DFT results

formula	symmetry	functional	hole effective mass (harmonic mean over directions) [m₀]
ZnLiAgTe2	P3m1	optB86b-vdW	0.301
Li2BaHfO4	I-42m	MGGAC	1.513